Simulation summary

Boltzmann equation in PET-MAD, on a structure that the potential relaxed and DFT didn't run on Cu2ZnSiS4 in I-42m, #121, temperature: 300 finished: wave-like tunneling fraction of κL at 300 K from the Boltzmann transport equation with a machine learning potential = 2.88 %, fractional four-phonon scattering rate Γ4/Γ_tot of heat-carrying phonons at 300 K from the Boltzmann transport equation (BTE) using an ML interatomic potential = 17.8 %, thermal-conductivity-weighted median phonon mean free path at 300 K from the BTE with a machine-learning interatomic potential = 117.4 nm, MLIP lattice thermal conductivity in the a direction at 300 K from the phonon BTE = 5.05 W/m-K, BTE-calculated LTC along the b axis at 300 K using a machine-learning force field (MLFF) = 5.05 W/m-K, lattice thermal conductivity along the c axis at 300 K (BTE, MLIP) = 4.76 W/m-K
HSE06 run on BeSi7B55As7 in P1, #1 finished: theoretical minimum direct band gap = 2.22 eV
r²SCAN run on RbTaO3 in Pm-3m, #221 finished: G-modulus = 139 GPa, elastic modulus (E) = 340 GPa
r²SCAN run on Rb2SnBr2F2 in Pnma finished: high-frequency dielectric constant ε∞ (r2SCAN) = 2.94